DFT-r2SCAN predicts that Ca3Au2Ge3(041) surface in #63 (remark: perhaps lowered by a distortion) has a surface formation energy of 0.84 J/m^2.

derived from AMSET without the carriers' screening of phonons (r2SCAN's bands fitted to HSE06's, with spin-orbit coupling), and from the phonons' Boltzmann equation (r2SCAN+rVV10) predicts that K2TeSe3 in P21/c has a peak n-type ZT at 900 K with the lattice thermal conductivity scaled from 300 K of 0.903.

DFT-r2SCAN gives BaZnO2 in #152 a net magnetic moment μ of 0.00 Bohr magnetons per atom.

r2SCAN+rVV10, harmonic gives Sn4SbTe3 in #139 a lowest Γ-point optical phonon frequency (r2SCAN, negative if imaginary) of -7 cm^-1, a r2SCAN maximum zone-center phonon frequency without the nonanalytic correction of 115 cm^-1, a DFT (r2SCAN) frequency of the lowest-lying period-doubling lattice mode (imaginary taken as negative) of 29 cm^-1 and a phonon cutoff frequency from r2SCAN of 128 cm^-1.